Simulation summary

Compound, Space group, System, Theory, Remark, Result
SrSnO3 (strontium stannate), No. 74, +2% (100) biaxial strain, rigid-ion Morse (force field), -, "strain energy per atom 9.631 meV/atom; average in-plane normal stress (+ tensile, − compressive) 5.577 GPa"
Cs2InBiBr6, Fm-3m, -2% biaxial strain in the (001) plane, PET-OMat-S (machine-learned potential), -, "strain energy per atom 3.947 meV/atom; average in-plane normal stress (+ tensile, − compressive) -0.783 GPa"
As1 Ca1 P1 Rb2 Sr1, No. 6, +3% [100] uniaxial strain, r²SCAN, -, "strain energy per atom 2.580 meV/atom; σ (uniaxial, tension positive) 0.784 GPa"
Al1 Cu2 Ga5 La2, No. 38, "[001] axis strained by +2.4%, remaining dimensions unchanged", PET-OMat-S (machine-learned potential), -, "strain energy per atom 3.796 meV/atom; σ (uniaxial, tension positive) 2.542 GPa"
ramsdellite TiO2, Pnma, -1.2% uniaxial strain along [001], r²SCAN+D3(BJ), -, "strain energy per atom 0.434 meV/atom; σ (uniaxial, tension positive) -1.022 GPa"
C4 Hf1 Si4 Sn1, No. 8, +1.5% (001) biaxial strain, GAM, -, "strain energy per atom 4.171 meV/atom; average in-plane normal stress (+ tensile, − compressive) 3.025 GPa"
Cd1 Hg2 Mg1 Se4, No. 121, +3% biaxial (110) strain at constant perpendicular cell length, r²SCAN, -, "strain energy per atom 16.53 meV/atom; average in-plane normal stress (+ tensile, − compressive) 2.983 GPa"
C4H8N10O8, No. 2, +1.6% (010) biaxial strain, r²SCAN+D3(BJ), -, "strain energy per atom 0.413 meV/atom; average in-plane normal stress (+ tensile, − compressive) 0.425 GPa"
CrF6 (chromium hexafluoride), No. 148, +1.5% biaxial (11-20) strain at constant perpendicular cell length, LDA, -, "strain energy per atom 1.037 meV/atom; average in-plane normal stress (+ tensile, − compressive) 0.945 GPa"
Mo1 Pd8, No. 139, -0.75% (001) biaxial strain, MACE-MPA-0 (machine-learned potential), -, "strain energy per atom 0.997 meV/atom; average in-plane normal stress (+ tensile, − compressive) -1.412 GPa"
WO3 (tungsten trioxide), No. 113, -1.6% [001] uniaxial strain, GGA-PBEsol, -, "strain energy per atom 1.500 meV/atom; σ (uniaxial, tension positive) -1.842 GPa"
PbSnO3 (lead metastannate), No. 148, +4.5% [1-100] uniaxial strain, GGA-PBEsol, -, "strain energy per atom 10.77 meV/atom; σ (uniaxial, tension positive) 4.596 GPa"
PtAgF6, R-3, +3% uniaxial strain along [1-100], PET-MAD-S 1.6 (machine-learned potential), -, "strain energy per atom -0.089 meV/atom; σ (uniaxial, tension positive) 0.338 GPa"
KSeO4, P-1, +0.75% uniaxial strain along [100], PET-MAD-S 1.6 (machine-learned potential), -, "strain energy per atom 0.050 meV/atom; σ (uniaxial, tension positive) 0.126 GPa"
ordered Ta2In0.5Ga0.5, No. 12, -1% (001) biaxial strain, CHGNet 0.3.0 (machine-learned potential), -, "strain energy per atom 0.957 meV/atom; average in-plane normal stress (+ tensile, − compressive) -0.801 GPa"
TiMoAs2, Pmc21, +2% uniaxial strain along [001], PET-OMat-S (machine-learned potential), -, "strain energy per atom 3.220 meV/atom; σ (uniaxial, tension positive) 2.994 GPa"
ZrSnS2Se2, Cm, "+3% biaxial strain in the (010) plane, other dimensions held", PET-MAD-S 1.6 (machine-learned potential), -, "strain energy per atom 13.21 meV/atom; average in-plane normal stress (+ tensile, − compressive) 2.600 GPa"
Ag15 Cl3 P4 S16, No. 220, +3% biaxial (110) strain at constant perpendicular cell length, PET-OMAD-S (machine-learned potential), -, "strain energy per atom 13.68 meV/atom; average in-plane normal stress (+ tensile, − compressive) 3.285 GPa"
Hg2 Po1 Te1, No. 123, "[110] axis strained by +3%, remaining dimensions unchanged", PET-MAD-S 1.6 (machine-learned potential), -, "strain energy per atom 4.969 meV/atom; σ (uniaxial, tension positive) 1.618 GPa"
RbScGaF7, Amm2, -2.4% uniaxial strain along [001], GGA-PBEsol, -, "strain energy per atom 2.690 meV/atom; σ (uniaxial, tension positive) -2.256 GPa"
Al1 Cd4 Ga1 Pd2, No. 187, +2.4% biaxial (0001) strain at constant perpendicular cell length, r²SCAN, doubtful, strain energy per atom 14.10 meV/atom
I6 In2 La1 Na1, No. 146, -4.5% [0001] uniaxial strain, PET-OMat-S (machine-learned potential), -, "strain energy per atom 2.356 meV/atom; σ (uniaxial, tension positive) -0.352 GPa"
Al1 In3 N6 Sc2, No. 156, +1.2% (0001) biaxial strain, r²SCAN, -, "strain energy per atom 4.514 meV/atom; average in-plane normal stress (+ tensile, − compressive) 5.466 GPa"
As6 Ga7 Sb1, No. 160, +3% (0001) biaxial strain, r²SCAN, -, "strain energy per atom 19.17 meV/atom; average in-plane normal stress (+ tensile, − compressive) 4.199 GPa"
Cu3 Fe1 Hf4, No. 47, +2.4% (001) biaxial strain, GGA-PBEsol, doubtful, strain energy per atom 11.82 meV/atom
ordered Ta0.5Nb0.5As, No. 44, +2.4% biaxial (001) strain at constant perpendicular cell length, GGA-PBEsol, -, "strain energy per atom 26.08 meV/atom; average in-plane normal stress (+ tensile, − compressive) 9.874 GPa"
Co2 Si3 W1, No. 115, +1.6% biaxial (001) strain at constant perpendicular cell length, GGA-PBEsol, -, "strain energy per atom 9.980 meV/atom; average in-plane normal stress (+ tensile, − compressive) 7.329 GPa"
Sr4 Te3, No. 166, "[1-100] axis strained by -2.4%, remaining dimensions unchanged", r²SCAN+D3(BJ)-ATM, -, "strain energy per atom 3.538 meV/atom; σ (uniaxial, tension positive) -1.179 GPa"
V5Se4, I4/m, +2.25% biaxial strain in the (001) plane, r²SCAN, -, "strain energy per atom 11.28 meV/atom; average in-plane normal stress (+ tensile, − compressive) 5.106 GPa"
Fe1 Hf3 Rh2, No. 123, -1.2% (001) biaxial strain, GGA-PBEsol, doubtful, strain energy per atom 2.490 meV/atom
corundum-type Mg4Ta2O9, No. 165, -0.75% (0001) biaxial strain, MACE-MPA-0 (machine-learned potential), -, "strain energy per atom 1.292 meV/atom; average in-plane normal stress (+ tensile, − compressive) -2.495 GPa"
Pd1 Pt1 Ta6, No. 200, +0.8% [111] uniaxial strain, SevenNet-0 (machine-learned potential), -, "strain energy per atom 0.204 meV/atom; σ (uniaxial, tension positive) 0.477 GPa"